With r2SCAN on r2SCAN+rVV10 geometries, we obtain for a surface O atom (bonded to 3 Zn, and to Si of the adsorbate; 0.1 Å below the adsorbate-free surface's top heavy atom) beside reacted Si2H6 (split into H4Si2 (on O and Zn) and 2 × H (on Zn)) on clean wurtzite ZnO(10-10) (adsorption density 0.75 nm⁻²) (remark: other products may be lower) a Bader charge of O (ground state) of -1.48 e and a Bader charge of O (with the core hole, counting its charge) of -0.91 e.
With r2SCAN, we obtain for a nearest-neighbor La_Al–Ge_Al pair in corundum (Al2O3) (charge state -1) a Bader charge of O (one atom 1.4 Å from the defect's centre) of -1.51 e, a Bader charge of O (one atom 1.9 Å from the defect's centre) of -1.62 e, a Bader charge of O (one atom 2.1 Å from the defect's centre) of -1.63 e, a Bader charge of Al (one atom 2.4 Å from the defect's centre) of 2.52 e, a Bader charge of O (one atom 2.5 Å from the defect's centre) of -1.67 e and a Bader charge of O (mean over 2 atoms 2.8 Å from the defect's centre) of -1.60 e.
With r2SCAN, we obtain for In on Ga's site next to interstitial Ga in beta-Ga2O3 (C2/m) (charge +3, on the Ga site with 4 O at 1.84 to 1.87 Å and the Ga site with 6 O at 1.94 to 2.07 Å) a Bader charge of O (mean over 2 atoms 4.9 Å from the defect's centre) of -1.29 e.
Calculations on a surface O atom (bonded to 4 La; 0.8 Å below the adsorbate-free surface's top heavy atom; one of 2 alike) beside reacted NF3 (split into NO (with O from the slab, on La and O) and 3 × F (on La)) on adsorbate-free hexagonal La2O3(0001) (adsorption density 0.83 nm⁻²) with r2SCAN on r2SCAN+rVV10 geometries (remark: other products may be lower; a little less sure, as it converged slowly) yield a Bader charge of O (with the core hole, counting its charge) of -0.84 e.